B2GP-PLYP-D3(BJ)//ωB97X-D3(BJ) gives the gas-phase ion-pair formation e⁻ + GaCpMe2 → GaCpMe⁺ + CH3⁻ + e⁻ (remark: not checked against measurements) a thermodynamic threshold energy at 0 K of 8.49 eV.

B2GP-PLYP-D3(BJ)//ωB97X-D3(BJ) gives the gas-phase ion-pair formation e⁻ + Y(NH2) → Y⁺ + NH2⁻ + e⁻ (remark: not checked against measurements; a ground state's spin is unsure) a thermodynamic threshold energy at 0 K of 9.79 eV.

B2GP-PLYP-D3(BJ)//ωB97X-D3(BJ) predicts that the TiF3(NH3) + F⁺ + 2e⁻ channel in the electron ionization of gas-phase TiF4(NH3) (remark: not checked against measurements) has a thermodynamic threshold energy at 0 K of 22.80 eV.

ωB97M-V//ωB97X-D3(BJ) gives the gas-phase dissociative electron attachment e⁻ + Mo(EtCp)2 → Mo(EtCp)⁻ + EtCp (remark: not checked against measurements) a thermodynamic threshold energy at 0 K of 4.59 eV.

ωB97M-V//ωB97X-D3(BJ) predicts that dissociative electron ionisation of an isolated GeFI molecule into GeF⁺, atomic iodine and 2 outgoing electrons (remark: not checked against measurements) has a thermodynamic threshold energy at 0 K of 10.19 eV.

CCSD(T)//ωB97X-D3(BJ) gives the gas-phase dissociative ionization e⁻ + NbF2Cl → NbFCl + F⁺ + 2 e⁻ (remark: not checked against measurements) a thermodynamic threshold energy at 0 K of 23.19 eV.

B2GP-PLYP-D3(BJ)//ωB97X-D3(BJ) predicts that the Ni⁻ + NH2 channel in DEA to Ni(NH2) in the gas phase (remark: not checked against measurements; the double hybrid and the other functionals disagree; spin-contaminated; an electronic state is unsure) has a thermodynamic threshold energy at 0 K of 0.78 eV.

r2SCAN-D4//ωB97X-D3(BJ) gives electron-impact ion-pair formation from gas-phase RuO3F giving RuO2F⁺ and O⁻ (remark: not checked against measurements; the double hybrid and the other functionals disagree; a ground state's spin is unsure) a thermodynamic threshold energy at 0 K of 12.95 eV.

r2SCAN-D4//ωB97X-D3(BJ) predicts that the gas-phase ion-pair formation e⁻ + Ga(C5Me5)Me → Ga(C5Me5)⁺ + CH3⁻ + e⁻ (remark: not checked against measurements; a structure keeps a stray imaginary mode) has a thermodynamic threshold energy at 0 K of 7.58 eV.

r2SCAN-D4//ωB97X-D3(BJ) predicts that the OsS + S⁺ + 2e⁻ channel in the electron ionization of gas-phase OsS2 (remark: not checked against measurements) has a thermodynamic threshold energy at 0 K of 15.84 eV.

CCSD(T)//ωB97X-D3(BJ) gives the gas-phase dissociative electron attachment e⁻ + GeMe(NH2)2 → GeMe(NH2)⁻ + NH2 (remark: not checked against measurements) a thermodynamic threshold energy at 0 K of 1.90 eV.

CCSD(T)//ωB97X-D3(BJ) predicts that the gas-phase dissociative electron attachment e⁻ + SnH2(PMe3) → SnH(PMe3) + H⁻ (remark: not checked against measurements) has a thermodynamic threshold energy at 0 K of 1.98 eV.

ωB97M-V//ωB97X-D3(BJ) gives the gas-phase dissociative ionization e⁻ + Mo(O)EtCl → MoOCl + C2H5⁺ + 2 e⁻ (remark: not checked against measurements; a ground state's spin is unsure) a thermodynamic threshold energy at 0 K of 10.66 eV.

PBE0-D3(BJ)//ωB97X-D3(BJ) gives gas-phase negative ion formation via e⁻ + MgCl(SH) → Mg(SH)⁻ + Cl (remark: not checked against measurements) a thermodynamic threshold energy at 0 K of 3.27 eV.

r2SCAN-D4//ωB97X-D3(BJ) gives the gas-phase dissociative ionization e⁻ + Zr(iPr)Cl3 → ZrCl3 + iPr⁺ + 2 e⁻ (remark: not checked against measurements) a thermodynamic threshold energy at 0 K of 9.91 eV.

CCSD(T)//ωB97X-D3(BJ) predicts that gas-phase negative ion formation via e⁻ + TaF2(OH) → TaF(OH)⁻ + F (remark: not checked against measurements; a ground state's spin is unsure) has a thermodynamic threshold energy at 0 K of 5.57 eV.

B2GP-PLYP-D3(BJ)//ωB97X-D3(BJ) gives the gas-phase ion-pair formation e⁻ + SiH2(OH2) → SiH(OH2)⁺ + H⁻ + e⁻ (remark: not checked against measurements) a thermodynamic threshold energy at 0 K of 9.02 eV.

CCSD(T)//ωB97X-D3(BJ) predicts that electron-impact ion-pair formation from gas-phase RuOCl3 giving RuOCl2⁺ and Cl⁻ (remark: not checked against measurements; some of this molecule's thresholds have a large triples correction) has a thermodynamic threshold energy at 0 K of 8.47 eV.

PBE0-D3(BJ)//ωB97X-D3(BJ) gives the gas-phase ion-pair formation e⁻ + InCl3(NHMe2) → InCl3⁻ + HNMe2⁺ + e⁻ (remark: not checked against measurements) a thermodynamic threshold energy at 0 K of 7.07 eV.

B2GP-PLYP-D3(BJ)//ωB97X-D3(BJ) gives gas-phase negative ion formation via e⁻ + SiHF2Br → SiF2Br⁻ + H (remark: not checked against measurements) a thermodynamic threshold energy at 0 K of 1.29 eV.

B2GP-PLYP-D3(BJ)//ωB97X-D3(BJ) predicts that gas-phase negative ion formation via e⁻ + TiF(NH2) → Ti(NH2)⁻ + F (remark: not checked against measurements) has a thermodynamic threshold energy at 0 K of 5.84 eV.

CCSD(T)//ωB97X-D3(BJ) gives the gas-phase dissociative electron attachment e⁻ + BH2(NMe2) → BH2 + NMe2⁻ (remark: not checked against measurements) a thermodynamic threshold energy at 0 K of 5.17 eV.

r2SCAN-D4//ωB97X-D3(BJ) gives the gas-phase dissociative ionization e⁻ + Rh(EtCp)(cod) → Rh(cod)⁺ + EtCp + 2 e⁻ (cod: 1,5-cyclooctadiene) (remark: not checked against measurements) a thermodynamic threshold energy at 0 K of 9.78 eV.

r2SCAN-D4//ωB97X-D3(BJ) gives the electron-induced dipolar dissociation of gaseous TiH2Cl into Cl⁻ and rearranged TiH2⁺ (remark: not checked against measurements) a thermodynamic threshold energy at 0 K of 8.13 eV.

r2SCAN-D4//ωB97X-D3(BJ) gives gas-phase negative ion formation via e⁻ + TiI3 → TiI2⁻ + I (remark: not checked against measurements; a ground state's spin is unsure) a thermodynamic threshold energy at 0 K of 1.34 eV.

r2SCAN-D4//ωB97X-D3(BJ) predicts that the gas-phase ion-pair formation e⁻ + Nb(O)Me3 → Nb(O)Me2⁺ + CH3⁻ + e⁻ (remark: not checked against measurements) has a thermodynamic threshold energy at 0 K of 10.37 eV.

ωB97M-V//ωB97X-D3(BJ) predicts that gas-phase negative ion formation via e⁻ + WF4(OH) → WF3(OH)⁻ + F (remark: not checked against measurements) has a thermodynamic threshold energy at 0 K of 3.23 eV.

r2SCAN-D4//ωB97X-D3(BJ) predicts that the gas-phase dissociative ionization e⁻ + NbMe → Nb + CH3⁺ + 2 e⁻ (remark: not checked against measurements) has a thermodynamic threshold energy at 0 K of 12.52 eV.

r2SCAN-D4//ωB97X-D3(BJ) gives gas-phase negative ion formation via e⁻ + CH3Cl → CH2Cl⁻ + H (remark: not checked against measurements) a thermodynamic threshold energy at 0 K of 3.52 eV.

ωB97M-V//ωB97X-D3(BJ) predicts that the gas-phase dissociative ionization e⁻ + Mg(OH)(OMe) → Mg(OMe)⁺ + OH + 2 e⁻ (remark: not checked against measurements) has a thermodynamic threshold energy at 0 K of 11.96 eV.

ωB97M-V//ωB97X-D3(BJ) gives the gas-phase dissociative ionization e⁻ + TiCp(OH)2 → TiCp(OH)⁺ + OH + 2 e⁻ (remark: not checked against measurements) a thermodynamic threshold energy at 0 K of 10.89 eV.

r2SCAN-D4//ωB97X-D3(BJ) predicts that the gas-phase dissociative electron attachment e⁻ + TaF2Cl2 → TaFCl2⁻ + F (remark: not checked against measurements) has a thermodynamic threshold energy at 0 K of 4.91 eV.